First-principles data

Task: estimate the PBEsol on HSE06 geometries result for a Si dangling bond (backed by three Si) (charge -1; 0.5 Å into the Si from the interface; nearest its centre are Si at 0.0 Å, Si at 2.3 Å and Si at 2.4 Å) in a stack of SiO2 on Si(001) (remark: atoms' shifts narrowly missed their lab check; one small model of the interface).
Answer: O 1s ΔBE due to the defect (initial state, single atom, r = 3.6 Å from the defect centre) -0.36 eV, mean defect-induced chemical shift of the silicon 2p binding energy (initial state, 2 atoms at 3.7 Å from the defect centre) -0.42 eV, mean defect-induced chemical shift of the silicon 2p binding energy (initial state, 2 atoms at 3.8 Å from the defect centre) -0.41 eV, O 1s ΔBE due to the defect (initial state, single atom, r = 3.8 Å from the defect centre) -0.38 eV, initial-state ΔBE(Si 2p) due to the defect (single atom, lower ΔBE of 2 site types 3.9 Å from defect center) -0.39 eV and initial-state contribution to the defect-induced Si 2p binding-energy shift ΔE$_B$ of an individual atom 3.9 Å from the defect center (algebraically higher of 2 distinct shifts at that distance) -0.27 eV

Q: What does ωB97M-V/SMD//B3LYP-D4 give for the second transition state in the aqueous cleavage of the Si-O bond of Si(CF3)(OH)2-OSiH3 (a cluster model of a low-k film or a silane's monolayer) by acid hydrolysis with H3O⁺ (3 further explicit waters, etchant at 1 mol/L, associative path; at this point: H transfer)?
A: The Wiberg bond index of the Si–O bond to the leaving group is 0.47, the IAO net charge q(Si) of the central atom is 1.75 e and the IAO atomic charge on the departing O atom is -0.91 e.

Task: estimate the HSE06 ΔSCF on r2SCAN+rVV10 geometries result for a Si atom (in C3H9OSi; bonded to O and 3 C) of reacted SiMe3(OH) (split into C3H9OSi (on Hf) and H (on O)) on pristine (-111) facet of m-HfO$_2$ (surface coverage 0.76 nm⁻²) (remark: its lab check passed, but had no case like this; other products may be lower).
Answer: Si 2p3/2 BE (vs. E$_{vac}$ of the adsorbate-free surface, one-point calibration to experiment) 105.44 eV

Task: estimate the r2SCAN+rVV10 result for the etch step H(g) → H (on the site's neighbour Ge), with the surface's Ge-Ge parted (the first reaction of H• near the Si-Ge back bond of (*Ge)(*GeF)(*Si)SiF) on F-terminated Si$_{0.5}$Ge$_{0.5}$(100)-(2×1) with one F per dimer atom (near the site: one Ge that starts bonded to Si at 2.39, Ge at 2.44, Ge at 2.44 and Ge at 2.45 Å, 1.22 nm² cell) (remark: this method missed its lab check on barriers; another bond may react more easily; no saddle was found; one random arrangement of the alloy; semilocal DFT tends to lower or remove radicals' barriers).
Answer: activation energy relative to the start of the reaction path 0.00 eV

Task: estimate the harmonic transition-state theory on rev-vdW-DF2 result for the reaction Al(EtCp)Cl* → AlCl* + (EtCp)* on Al-terminated NiAl(100) (remark: this method missed its lab check on barriers; the barrier may be far too high, as the path may not begin at the reactant's lowest pose; no saddle, as the path falls straight to the products).
Answer: log10 of the reverse reaction rate per site in s⁻¹ at unit coverages and 300 °C 0.7

Task: estimate the hybrid DFT (HSE06) result for Sn on the Nb site in B-Nb$_2$O$_5$ (C2/c) (remark: the host's gap is unsure; not checked against measurements).
Answer: ε(1+/1-) − E$_v$ 1.13 eV and E$_c$ − ε(1+/1-) 2.95 eV

Q: What does HISS give for an oxygen vacancy close to the interface between amorphous SiO$_2$ and (010) β-Ga$_2$O$_3$ (z = 5.8 Å into a-SiO$_2$ (z = 0 at interface 1), bonding neighbors: 2 Si) (remark: one site in one model; a metastable level in HSE06; the same calculation in HSE06 missed its lab check)?
A: The (+1/0) charge transition level above the VBM of β-Ga$_2$O$_3$ is 2.47 eV.

Q: What does r2SCAN+rVV10 give for the etch step (*O)3Si(CH3) + Cl(g) → (*O)3Si(CH2•) + HCl(g) (Cl• taking H) on OH-terminated SiO$_2$(101) (α-cristobalite, single silanols, 4.9 OH nm⁻²) (lateral cell size: 1.63 nm²) (remark: not checked against measurements; the product is barely a minimum; without the halogen atom's spin-orbit coupling)?
A: The reaction energy before product desorption (relative to isolated reactants) is -0.37 eV.

Task: estimate the binary-encounter-Bethe (BEB) theory on G0W0 levels//ωB97X-D3(BJ) result for gaseous BMe3(thf) (name: trimethyl(tetrahydrofuran)boron) (remark: not checked against measurements).
Answer: electron-impact ionisation rate coefficient for Maxwellian electrons at kT = 2 eV 4.7e-16 m³/s, electron-impact ionisation rate coefficient for Maxwellian electrons at kT = 3 eV 4.3e-15 m³/s, electron-impact ionisation rate coefficient for Maxwellian electrons at kT = 5 eV 3e-14 m³/s and electron-impact ionisation rate coefficient for Maxwellian electrons at kT = 10 eV 1.7e-13 m³/s

Task: estimate the ωB97X-D3(BJ) result for the transition state of the gas-phase silylation Pt(CH3)3Cp + SiH4 → Pt(SiH3)(CH3)2Cp + CH4 (singlet PES, step 1/2).
Answer: H-C bond distance (bond that forms during the reaction) 2.35 Å and H-C Mayer bond order (bond formed by the reaction) 0.05

Q: What does r2SCAN with semicore states give for a Ga atom (bonded to 5 O at 1.81 to 2.27 Å) in indium gallium oxide (amorphous, 1 In per 5 Ga) (no defects, quench #5) (remark: such values missed their lab check; a learned potential made the glass)?
A: The ⁷¹Ga quadrupolar coupling constant C_Q is 25.7 MHz.

Task: estimate the LAK on r2SCAN geometries result for an O atom (bonded to 1 Ga and 2 Zn; 3.87 Å from the defect) at an O vacancy (charge 0; the missing O was bonded to 1 Ga and 2 Zn; nearest metals Zn at 1.6 Å, Ga at 1.6 Å, Zn at 2.1 Å, Zn at 3.3 Å and Ga at 3.3 Å) in a-InGaZnO (In:Ga:Zn = 1:1:2) (remark: such values missed their lab check; a learned potential made the glass; includes a lasting rearrangement of the glass).
Answer: ¹⁷O C_Q -2.57 MHz